{"formula": "Ta-Cr compound Ta7Cr6", "sg": "R-3m, no. 166", "case": "(10-11) face, 4.2 Å film", "xc": "N12", "density of states within about 0.2 eV of the Fermi level [states/eV per atom]": 1.375}